First-principles data

In2Ga2SSe3 (P3m1), P substituting for S, 1 in 4
functional: PBE+D3(BJ)
remark: doubtful: the moment doesn't fit the electron count, so bands are partly filled on this k-mesh
net spin magnetisation per cell: 0.555 μB
largest on-site spin moment: 0.065 μB

ordered Ge0.5Si2.5N4 (I-4), Ga replacing Si (site 1 of 2), sublattice concentration 1/10
functional: PBEsol
net spin magnetisation per cell: 0.968 μB
largest on-site spin moment: 0.068 μB

Rb2SnBr3Cl3 (Fmm2), neutral Cl interstitial, 36-atom cell
functional: PBE
net spin magnetisation per cell: 1 μB
largest on-site spin moment: 0.419 μB

Ga2SeS (P-6m2), Zn substituting for Ga (next to 1 Ga and 3 Se), 1 in 16
functional: optB86b-vdW+U
remark: doubtful: the moment doesn't fit the electron count, so bands are partly filled on this k-mesh
net spin magnetisation per cell: 0.546 μB
largest on-site spin moment: 0.058 μB

WMoS2Se2 (P3m1), Fe replacing W, sublattice concentration 1/4
functional: vdW-DF-C09
net spin magnetisation per cell: 2 μB
largest on-site spin moment: 1.799 μB

ordered Sc0.5Al0.5N (R3m), neutral F interstitial, 28-atom supercell
functional: PW91
net spin magnetisation per cell: 1 μB
largest on-site spin moment: 0.138 μB

2H-SiC (P63mc), neutral C vacancy, under +1.5% of biaxial strain in the (0001) plane, 36-atom cell
functional: r2SCAN
net spin magnetisation per cell: 2 μB
largest on-site spin moment: 0.167 μB

ordered Ge0.0625Si0.9375 (Amm2), In replacing Si (site 4 of 8), sublattice concentration 1/30
functional: WC
remark: doubtful
net spin magnetisation per cell: 0.120 μB
largest on-site spin moment: 0.023 μB

ordered Hf0.5Zr0.5S2 (P-3m1), As replacing S (next to 3 Zr), sublattice concentration 1/16
functional: rev-vdW-DF2
remark: doubtful
net spin magnetisation per cell: 0.314 μB
largest on-site spin moment: 0.078 μB

BiSb3SeTe5 (Cm), neutral Sb vacancy (site 3 of 3), 30-atom cell
functional: PBE+D3(BJ)
remark: doubtful
net spin magnetisation per cell: 0.040 μB
largest on-site spin moment: 0.003 μB

In2AlAs3 (P3m1), neutral As vacancy defect (next to 3 Al and 1 In), 24-atom supercell
functional: LDA
remark: doubtful: the moment doesn't fit the electron count, so bands are partly filled on this k-mesh
net spin magnetisation per cell: 0.686 μB
largest on-site spin moment: 0.124 μB

CuPt-ordered InP0.5As0.5 (R3m), neutral In vacancy defect (next to 3 As and 1 P), 28-atom supercell
functional: PBEsol
remark: doubtful
net spin magnetisation per cell: 0.179 μB
largest on-site spin moment: 0.032 μB

Cd2Hg3Zn3S8 (P3m1), Au replacing Zn (site 2 of 3), 16.7% Au substitution
functional: PBE
remark: doubtful
net spin magnetisation per cell: 0.123 μB
largest on-site spin moment: 0.046 μB

ScGaO3 (Cm), Hg replacing Sc (6-fold site), sublattice concentration 1/6
functional: PBE
net spin magnetisation per cell: 1 μB
largest on-site spin moment: 0.161 μB

ordered CdS0.5Se0.5 (P-4m2), Mn replacing Cd, 12.5% Mn substitution
functional: PBEsol
net spin magnetisation per cell: 5 μB
largest on-site spin moment: 4.040 μB

InGa2N3 (I-4m2), neutral Ga vacancy, 30-atom cell
functional: PBEsol
net spin magnetisation per cell: 3.001 μB
largest on-site spin moment: 0.445 μB

InGaO3 (R-3), neutral Ga vacancy defect, 40-atom supercell
functional: PBE
net spin magnetisation per cell: 2.999 μB
largest on-site spin moment: 0.401 μB

Zr2O2TeS (P21), N replacing S, sublattice concentration 1/4
functional: PBE
remark: doubtful
net spin magnetisation per cell: 0.349 μB
largest on-site spin moment: 0.067 μB

LiCrO2 (C2/m), N replacing O, sublattice concentration 1/16
functional: r2SCAN
net spin magnetisation per cell: 1 μB
largest on-site spin moment: 2.393 μB

BaCaW2O8 (C2), N substituting for O (site 2 of 2), 1 in 16
functional: PBE
net spin magnetisation per cell: 1 μB
largest on-site spin moment: 0.481 μB

CaY2Te2Se2 (P2/m), Bi replacing Se, sublattice concentration 1/8
functional: r2SCAN
net spin magnetisation per cell: 1 μB
largest on-site spin moment: 0.322 μB

defect chalcopyrite ZnAl2Se4, Ge replacing Al (site 2 of 2), 10% Ge substitution
functional: PBE
net spin magnetisation per cell: 0.937 μB
largest on-site spin moment: 0.131 μB

HfTi2GeO8 (Cmm2), neutral Ti vacancy defect (site 2 of 2), 24-atom supercell
functional: TPSS
remark: doubtful: the moment doesn't fit the electron count, so bands are partly filled on this k-mesh
net spin magnetisation per cell: 2.394 μB
largest on-site spin moment: 0.247 μB

TiSiC2 (P3m1), P substituting for C (site 8 of 8), 1 in 24
functional: PBEsol
remark: doubtful
net spin magnetisation per cell: 0.000 μB
largest on-site spin moment: 0.000 μB